Computed values

fcc Cu(111)/O (3 atoms/nm²)/fcc Cu(111) interface, from the lower lead upward, close-packed rows aligned, the leads mutually twinned by r²SCAN (remark: this method missed its lab check; an idealized interface) → work of separation for the easiest cleavage plane 2.54 J/m^2
Σ51 (117)[1-10] symmetric tilt grain boundary in CsCl-type NiAl by RPBE (remark: not checked against measurements) → separation work 3.18 J/m^2
Σ3(55-1)/(117)[1-10] asymmetric tilt boundary of body-centered cubic tungsten by r²SCAN (remark: not checked against measurements) → separation work 5.88 J/m^2
Σ5 (210)[001] symmetric tilt grain boundary in bcc Ta by r²SCAN (remark: not checked against measurements; the cut leaves faces that lie above the crystal's plain ones; may depend on the cell's size) → separation work 4.50 J/m^2
(33-68)/(33-68) symmetric tilt interface with common [1-100] axis between two grains of hcp Ru by RPBE (remark: not checked against measurements) → separation work 4.10 J/m^2
the Σ3 (55-1)/(117)[1-10] asymmetric tilt grain boundary in CsCl-type RuAl by r²SCAN (remark: not checked against measurements) → separation work 3.63 J/m^2
metal-to-metal interface of bcc Mo(110) with an interfacial C dose of 12.5 × 10¹⁴ at/cm², from bottom to top, no twist between close-packed directions by r²SCAN (remark: this method missed its lab check; an idealized interface; the parted faces rebuild; a lower structure may exist) → work of separation for the easiest cleavage plane 4.93 J/m^2
(112)[1-10] STGB in rutile TiO2 by r²SCAN (remark: not checked against measurements; may depend on the cell's size; the cut leaves faces that lie above the crystal's plain ones) → separation work 2.42 J/m^2